- wurtzite-phase Al$_{0.67}$Sc$_{0.33}$N(0001) layer between two platinum (111) contacts held at the same potential, 8 cation planes thick, ordered alloy with zigzag chains of the rarer cation, fcc Pt strained to fit the film, abrupt single-domain model, polarized from bottom to top, with one added N atom in the layer of cation plane 6 from the bottom, one per 55 Å², neutral cell, planes counted from the interface that the polarization points away from: r2SCAN+rVV10 (remark: not checked against measurements) layer-projected DOS at the Fermi energy, cation layer 1 0.022 per eV per cation, layer-projected DOS at the Fermi energy, cation layer 2 0.0026 per eV per cation, layer-projected DOS at the Fermi energy, cation layer 3 0.0020 per eV per cation, layer-projected DOS at the Fermi energy, cation layer 4 0.0024 per eV per cation, layer-projected DOS at the Fermi energy, cation layer 5 0.031 per eV per cation, layer-projected DOS at the Fermi energy, cation layer 6 0.039 per eV per cation